{"formula": "CH3C adlayer on the Ru(10-15) surface", "case": "1.35 nm² cell", "xc": "optB88-vdW//rev-vdW-DF2", "mean formation energy per adsorbate (0.7 per nm², against CH4(g) and H2(g)) [eV]": 1.05, "mean formation energy per adsorbate (3.0 per nm², against CH4(g) and H2(g)) [eV]": 0.91, "mean formation energy per adsorbate (4.4 per nm², against CH4(g) and H2(g)) [eV]": 0.94, "mean formation energy per adsorbate (5.9 per nm², against CH4(g) and H2(g)) [eV]": 1.03, "mean formation energy per adsorbate (7.4 per nm², against CH4(g) and H2(g)) [eV]": 1.15, "mean formation energy per adsorbate (8.9 per nm², against CH4(g) and H2(g)) [eV]": 1.28}
{"formula": "Al-doped polar orthorhombic Hf0.5Zr0.5O2 (Pca2₁) with Al on 6.25% of cation sites and charge-compensating vacancies on 1.56% of O sites", "case": "(111) film at 0% biaxial strain, one quasi-random Hf15Zr15Al2O63 cell", "xc": "DFT-LDA", "remark": "not checked against measurements", "mean static permittivity (at fixed strain)": 25.1, "static permittivity normal to the film (at fixed strain)": 26.7, "mean optical permittivity": 5.22, "static permittivity along the long axis a (at fixed strain)": 20.5, "static permittivity along b (at fixed strain)": 25.5, "static permittivity along the polar axis c (at fixed strain)": 29.3}
{"formula": "amorphous SiO2 with 4.1 OH per nm²", "case": "reaction [C6H14Si]H* + RuO4 → [C6H14Si]ORuO2(OH)* at a full inhibitor layer of butyl(dimethylamino)dimethylsilane (bound by SiMe2(nBu)(NMe2) + H* → SiC6H15* + C2H7N; 2.1 per nm²), 1.45 nm² cell", "xc": "r2SCAN+rVV10", "remark": "one patch of a glass that a learned potential made; the slab has a lower form", "reacting H-O distance at the transition state [Å]": 1.14, "reacting C-O distance at the transition state [Å]": 2.62, "reacting C-H distance at the transition state [Å]": 1.44}
{"formula": "the Σ13 (320) twin boundary in B20 CoSi", "xc": "RPBE", "remark": "not checked against measurements", "grain boundary energy [J/m²]": 1.250}
{"formula": "reaction SiHF3(g) + e⁻ → SiHF2⁺(g) + F(g) + 2e⁻", "xc": "r2SCAN-D4//ωB97X-D3(BJ)", "remark": "not checked against measurements", "thermochemical threshold energy at 0 K [eV]": 15.37}
{"formula": "Ta vacancy in amorphous Ta50N32O18", "case": "mean over sites", "xc": "r2SCAN meta-GGA", "remark": "not checked against measurements; a learned potential made the glass; sites were chosen for an easy hop of the host's atom", "formation energy (against bulk Ta) [eV]": 0.53}
{"formula": "amorphous Ga-Zn-O with Ga:Zn = 5:1", "case": "O atom (bonded to 2 Ga and 1 Zn; 3.08 Å from the defect) at an O vacancy (charge +2; the missing O was bonded to 2 Ga and 2 Zn; nearest metals Ga at 2.2 Å, Ga at 2.4 Å, Zn at 2.5 Å, Zn at 2.7 Å and Ga at 3.0 Å)", "xc": "r2SCAN meta-GGA", "remark": "not checked against measurements; a learned potential made the glass; includes a lasting rearrangement of the glass; without the cell's charged background, about 0.2 eV higher per unit of positive charge; with the core hole its sign may differ", "initial-state O 1s binding-energy shift (relative to its element's mean in the defect-free film) [eV]": 0.43, "initial-state O 1s binding-energy shift (relative to the same atom without the defect) [eV]": 0.24}
{"formula": "gaseous GeMe(NH2)3", "case": "name: triamino(methyl)germane", "xc": "B2GP-PLYP-D3(BJ)//ωB97X-D3(BJ)", "remark": "not checked against measurements", "vertical ionization energy [eV]": 8.99, "adiabatic ionization energy [eV]": 8.32}